Computed values

Compound & Symmetry & Case & Theory & Remark & Substitution energy [eV] \\
\hline
rhombohedral germanium(II) telluride & - & zinc at the germanium position (Zn$_\text{Ge}$), 1 in every 16 substituted & AM05 & doubtful: it includes the strain energy of another functional's geometry & 0.29 \\
ordered In$_{0.125}$Ga$_{0.875}$Te$_{0.375}$Se$_{0.625}$ & P3m1 & sulfur at the selenium position (S$_\text{Se}$) (site 3 of 5), 1 in every 15 substituted & r2SCAN+D3(BJ) & - & -0.13 \\